First-principles data

At the HISS level, the (11-20) face of trigonal Au1 In2 Ni1 (space group P-3m1) (film 6.2 angstroms in thickness) (remark: doubtful) shows a density of states within about 0.2 eV of the Fermi level of 0.367 states/eV per atom.

At the HSE06 level, a Si dopant on a C site (next to 4 Hf, 1 Nb and 1 Ta) in tetragonal C4 Hf2 Nb1 Ta1 (space group I4/mmm) (1/16 substitution) shows a density of states within about 0.4 eV of the Fermi level of 0.236 states/eV per atom.

According to HSE06, a Sn dopant on a Ga site in rhombohedral Al2 As5 B2 Ga1 (space group R3m) (1/4 substitution) has a theoretical widest gap near the Fermi level of 1.013 eV and a theoretical gap between filled and empty levels of 0.000 eV.

According to PET-MAD-S 1.6 (machine-learned potential), Sc4Cu2ZnAl (space group R-3m) has a bulk modulus of 78 GPa.

At the r²SCAN level, a neutral Cu vacancy (next to 3 Bi, 2 Cu and 3 Sn) in Au2Cu4Sn5Bi (space group P3m1) (36-atom cell) shows a mean outward shift of the defect site's first shell of neighbours of -0.062 Å and a largest shift of a host atom of 0.122 Å.

At the v2-sregTM level, the (10-10) face of hexagonal Ga1 Mg2 (space group P6₃/mmc) (film 10.8 angstroms in thickness) shows a work function of 3.90 eV.

At the PBEsol level, a Zn dopant on a Ni site (site 4 of 4) in hexagonal Ni7 Pd3 (space group P-6m2) (3.57% Zn-doped) shows a lattice constant a of 2.583 Å, a lattice constant c of 20.64 Å, a mean distance from the doped site to its 12 nearest neighbours of 2.564 Å and a change in volume per atom of 0.438 %.

According to SevenNet-0 (machine-learned potential), cubic Br6 Rb2 Zr1 (space group Fm-3m) has a volume of 36.8 Å³/atom.

At the PBEsol level, the (110) surface of BaSrAgBi (space group F-43m) (11.5 Å film) shows an electron affinity of 2.86 eV.

At the r²SCAN level, a neutral Nb vacancy (site 5 of 5) in TaNb14Mo (space group P4/mmm) (32-atom cell, from the pure elements) shows a formation energy of 2.95 eV.

According to LDA, cubic Fe2 Mn1 Si1 (space group Fm-3m) has a density of states within about 0.4 eV of the Fermi level of 0.906 states/eV per atom, a spin polarisation near the Fermi level of 77.51 % and a largest spin moment on one atom of 2.361 μB.

At the HSE06 level, the (010) face of orthorhombic Ca3 Ga2 Ge2 (space group Immm) (film 8.9 angstroms in thickness) shows a density of states within about 0.2 eV of the Fermi level of 0.381 states/eV per atom.

According to r²SCAN, the (10-10) face of trigonal ordered Ta₀.₅Nb₀.₅W₂ (space group P-3m1) (film 11.7 angstroms in thickness) has a work function of 4.20 eV.

At the r²SCAN level, Pt substituting for Ni (site 3 of 3) in PdNi5 (space group P-3m1) (20% Pt) shows a density of states within about 0.4 eV of the Fermi level of 1.028 states/eV per atom, a spin polarisation near the Fermi level of -65.46 %, a net spin moment of the cell of 3.551 μB and a largest spin moment on one atom of 0.896 μB.

At the LDA level, the (100) face of tetragonal Ba1 Fe1 P2 W1 (space group I-4m2) (film 5.8 angstroms in thickness) shows a density of states within about 0.2 eV of the Fermi level of 0.812 states/eV per atom, a spin polarisation near the Fermi level of -38.19 % and a largest spin moment on one atom of 1.910 μB.

According to PET-OMat-S (machine-learned potential), a Zn dopant on a Tl site (4-fold site) in tetragonal thallium monosulfide (space group I4/mcm) (1/16 substitution) has a substitution energy of -0.56 eV.

According to r2SCAN+rVV10, ScNbFeSiGe (space group Cm) has a formation energy of -0.53 eV/atom.

According to r²SCAN, an Y dopant on a Sr site (site 1 of 2) in tetragonal O9 Ru1 Sr3 Zr2 (space group P4/mmm) (1/6 substitution) has a density of states within about 0.4 eV of the Fermi level of 0.121 states/eV per atom, a spin polarisation near the Fermi level of -82.56 % and a largest spin moment on one atom of 1.016 μB.

According to r²SCAN, tetragonal Ni1 Ru2 Si2 Ti1 (space group P4mm) has a lattice constant a of 2.895 Å, a lattice constant c of 9.117 Å, a density of 7.928 g/cm³, a mean distance to the nearest neighbour of 2.489 Å and a mean distance from Si to its 14 nearest neighbours of 2.682 Å.

According to PBEsol, Cd6ZnHg3Se2Te8 (space group Pm) has a formation energy of -0.33 eV/atom.

At the WC level, a neutral Pd-on-Cu antisite in Pd5CuAs (space group P4/mmm) (28-atom cell) shows a density of states within about 0.4 eV of the Fermi level of 0.638 states/eV per atom.

According to PBEsol, the (10-10) face of hexagonal In3 Ir2 Mg3 Pd1 (space group P-62m) (film 13.3 angstroms in thickness) has a work function of 4.18 eV.

At the OFR2 level, monoclinic Br2 Nb6 Pd3 S16 (space group Cm) (dopants close together) shows a density of states within about 0.4 eV of the Fermi level of 0.224 states/eV per atom.

At the rev-vdW-DF2 level, a Sn dopant on a S site (site 7 of 7) in monoclinic Ag4 Cd1 Ge2 S7 (space group Cc) (1/14 substitution) (remark: doubtful: it includes the strain energy of another functional's geometry) shows a substitution energy of 1.63 eV.